When the initial uptake of MoCl5 with no inhibitor on bare Mo(110) versus β-Si3N4(0001) with 6.0 Cl and 6.0 NH per nm² (precursor at 10 Pa) is calculated with transition-state theory on r²SCAN+rVV10 (no better than guessing on published processes) (remark: this method missed its lab check on sticking probabilities; first steps on ideal surfaces, not a film's selectivity; this approach missed its lab check on selectivity; uptake on Mo(110) may be too high), the log10 of the adsorption rate ratio Mo(110)/chlorinated Si3N4 at 250 °C is 19.8, the log10 of the adsorption rate ratio Mo(110)/chlorinated Si3N4 at 400 °C is 16.4 and the log10 of the adsorption rate ratio Mo(110)/chlorinated Si3N4 at 550 °C is 15.1.